Simulation summary

formula  case  functional  remark  in-plane surface stress τ in the direction of the 6.08 Å cell vector (positive in tension) [N/m]  in-plane surface stress normal to the 6.08 Å lattice vector (positive = tensile) [N/m]  absolute off-diagonal component of the surface stress tensor, with one axis along the 6.08 Å cell edge [N/m]
a free-standing (001) film of 6 cation layers cut from β (C2/m) Ga2O3  indexed on a 12.2 × 3.0 × 5.8 Å cell, 2×1 cell, with 4 HF taken up on each face per 37 Å² cell  r²SCAN+rVV10  not checked against measurements  -0.30  0.27  0.05